Computed values

InS₂Sc [R3m] / TM / E_f: -1.4 eV per atom
CuSi₂Zr [P4/nmm] / HSE06 / E_f: -0.6 eV per atom
NbIrSn [F-43m] / RPA@r²SCAN / E_f: -0.6 eV per atom
CdClIMgO₂Pb [Cm] / r²SCAN / E_f: -1.6 eV per atom
Ba2RhVO6 [Fm-3m] / rSCAN (remark: doubtful: it includes the strain energy of another functional's geometry) / E_f: -2.4 eV per atom
BaGeIn₂Mg [Imm2] / GGA-PBEsol / E_f: -0.4 eV per atom
Mg₃S₂Se₂Te₂Zn₃ [Cm] / GGA-PBEsol / E_f: -0.8 eV per atom
ScNi3Al4 [Im-3m] / vdW-DF-C09 (remark: doubtful: it includes the strain energy of another functional's geometry) / E_f: -0.3 eV per atom
HfRu₃Zr₂ [P4/mmm] / HSE06 (remark: doubtful: it includes the strain energy of another functional's geometry) / E_f: -0.9 eV per atom
In₄SnTe₇ [P3̄m1] / OFR2 (remark: doubtful: it includes the strain energy of another functional's geometry) / E_f: -0.3 eV per atom
MoSiTa [Cmcm] / r²SCAN+rVV10 / E_f: -0.4 eV per atom
CHfNZr [P4/mmm] / LDA / E_f: -1.6 eV per atom